DFT results

Nb₅V (C2/m)
functional: SOGGA
DOS near EF (about ±0.2 eV): 1.494 states/eV per atom